Formula	System	Method	Remark	Average BEC of Ti along a [e]	Average Born effective charge of Ti along the b axis [e]	Mean Z*_cc(Ti) [e]	Average BEC of In along a [e]	Average Born effective charge of In along the b axis [e]	Mean Z*_cc(In) [e]
anatase TiO2 with 1 In for Ti and 1 F for O in 16 formula units	lowest arrangement found, stress-free, space group Pmm2, the ideal anatase cell's axes a ≤ b	PBEsol on r2SCAN+rVV10 geometries	not checked against measurements	6.29	6.48	5.60	3.60	3.87	3.94